Calculated properties

* YScN2(010) slab (space group C2/m), 6.6 Å thick film: HSEsol ionization potential 3.5 eV